Computed values

Calculations on an isolated slab with 6 metal-atom layers built from bulk P21/c Hf0.5Zr0.5O2 in the (010) orientation (planes occupied alternately by Hf and Zr, each termination modified by 1 × (2 N instead of 3 O) in a 27 Å² cell) with one-shot HSE06 on r2SCAN+rVV10 orbitals and geometries (remark: this method missed its lab check; the k-mesh can miss a band edge) yield an ionisation energy from the bulk band edge (face with the higher vacuum level) of 8.92 eV and an ionization energy from the bulk VBM at the surface with the lower vacuum level of 6.85 eV.
Calculations on a substrate-free HfO2 film with a thickness of 5 cation layers, cut parallel to the (111) plane of the polar Pca21 crystal (polarized along c, with OH⁻ and H⁺ bound to the positive and negative surfaces respectively, each at a coverage of 1 per 45 Å²) with one-shot HSE06 on r2SCAN+rVV10 orbitals and geometries (remark: not checked against measurements; sensitive to the arrangement of H; the k-mesh can miss a band edge) yield an ionization energy at the positive polar face of 7.28 eV, an ionization potential of the negatively polarized surface of 6.79 eV, a χ (P⁺ surface) of 1.58 eV, an electron affinity E_vac − EC on the side with negative bound polarization charge of 1.10 eV and a calculated E_gap (counting any surface states) of 5.7 eV.
Calculations on a free-standing (110) film of 8 cation layers cut from polar orthorhombic (Pca21) ZrO2 (polar axis c, with 1 NH3 taken up on each face per 37 Å² cell) with r2SCAN+rVV10 (remark: not checked against measurements; sensitive to the arrangement of H; the k-mesh can miss a band edge) yield a two-surface average ionization energy (IE) of 5.91 eV, an EA (average of both surfaces) of 1.69 eV and a calculated E_gap (counting any surface states) of 4.2 eV.